At the MACE-MPA-0 (machine-learned potential) level, Ni₄PtCo₂Mn (P4/mmm) shows a bulk elastic modulus of 192 GPa.